First-principles data

| compound | case | theory | remark | BDE(0 K) [eV] |
|---|---|---|---|---|
| gas-phase dissociation BMe(PH3) → BMe + PH3 | - | B2GP-PLYP-D3(BJ)//ωB97X-D3(BJ) | not checked against measurements; a ground state's spin is unsure | 0.24 |
| dissociation of gaseous NbO(NH2)2 into NbO(NH2) and NH2 | - | B2GP-PLYP-D3(BJ)//ωB97X-D3(BJ) | not checked against measurements | 4.56 |
| dissociation of gaseous IrF3(NH2) into IrF3 and NH2 | - | ωB97M-V//ωB97X-D3(BJ) | not checked against measurements | 3.04 |
| dissociation of gaseous NbCl5(AsH3) into NbCl5 and AsH3 | - | ωB97M-V//ωB97X-D3(BJ) | not checked against measurements | 0.41 |
| gas-phase bond fission of SeO2Br2 yielding SeOBr2 + O | - | PBE0-D3(BJ)//ωB97X-D3(BJ) | not checked against measurements | 2.21 |
| the gas-phase dissociation MoOCl(NEt2) → MoO(NEt2) + Cl | - | PBE0-D3(BJ)//ωB97X-D3(BJ) | not checked against measurements; a ground state's spin is unsure | 4.42 |
| gas-phase dissociation Rh(C5Me5)(CO)2 → Rh(C5Me5)(CO) + CO | - | ωB97M-V//ωB97X-D3(BJ) | not checked against measurements; a ground state's spin is unsure | 2.13 |
| gas-phase dissociation GaH2(NHMe) → GaH(NHMe) + H | - | B2GP-PLYP-D3(BJ)//ωB97X-D3(BJ) | not checked against measurements | 3.41 |
| the gas-phase dissociation Cu(acac)(CNMe) → Cu(CNMe) + acac | CNMe: methyl isocyanide, acac: acetylacetonato | B2GP-PLYP-D3(BJ)//ωB97X-D3(BJ) | not checked against measurements | 4.67 |
| dissociation of gaseous SeCl(SH) into SeCl and SH | - | ωB97M-V//ωB97X-D3(BJ) | not checked against measurements | 2.35 |
| gas-phase dissociation AsH2(SiMe3) → AsH(SiMe3) + H | - | ωB97M-V//ωB97X-D3(BJ) | not checked against measurements | 3.10 |
| the gas-phase dissociation CH2FCHF2 → CHF2CHF + H | parent molecule: 1,1,2-trifluoroethane | r2SCAN-D4//ωB97X-D3(BJ) | not checked against measurements | 4.04 |
| the gas-phase dissociation NClBr → NCl + Br | - | ωB97M-V//ωB97X-D3(BJ) | not checked against measurements | 1.36 |
| dissociation of gaseous MgF(NH2) into MgF and NH2 | - | r2SCAN-D4//ωB97X-D3(BJ) | not checked against measurements | 3.29 |
| dissociation of gaseous PH2(NCO) into PH2 and NCO | - | PBE0-D3(BJ)//ωB97X-D3(BJ) | not checked against measurements | 3.55 |
| the gas-phase dissociation W(PF3)3 → W(PF3)2 + PF3 | - | PBE0-D3(BJ)//ωB97X-D3(BJ) | not checked against measurements | 2.99 |
| gas-phase bond fission of CF2BrI yielding CF2I + Br | - | CCSD(T)//ωB97X-D3(BJ) | not checked against measurements | 2.67 |
| gas-phase dissociation Pd(allyl)(NH2) → Pd(NH2) + allyl | - | PBE0-D3(BJ)//ωB97X-D3(BJ) | not checked against measurements | 2.64 |
| gas-phase dissociation Mo(NtBu)(NH2) → Mo(NH2) + NtBu | - | r2SCAN-D4//ωB97X-D3(BJ) | not checked against measurements; a structure keeps a stray imaginary mode | 4.57 |
| gas-phase bond fission of InF3(CO) yielding InF2(CO) + F | - | ωB97M-V//ωB97X-D3(BJ) | not checked against measurements | 4.60 |
| the gas-phase dissociation AlMe2(OSiH3) → AlMe2 + SiH3O | - | CCSD(T)//ωB97X-D3(BJ) | not checked against measurements | 6.01 |
| the gas-phase dissociation W(CO)5(NCMe) → W(CO)4(NCMe) + CO | NCMe: acetonitrile | r2SCAN-D4//ωB97X-D3(BJ) | not checked against measurements | 1.95 |
| gas-phase dissociation ScCl2(NHMe) → ScCl(NHMe) + Cl | - | r2SCAN-D4//ωB97X-D3(BJ) | not checked against measurements | 5.45 |
| the gas-phase dissociation SiH2(NEtMe) → SiH2 + NEtMe | - | B2GP-PLYP-D3(BJ)//ωB97X-D3(BJ) | not checked against measurements | 3.02 |